Task: estimate the WC result for Pd substituting for Li in ferroelectric LiNbO3 [R3c] (1 in 14) (remark: doubtful: it includes the strain energy of another functional's geometry).
Answer: ΔE_sub 5.29 eV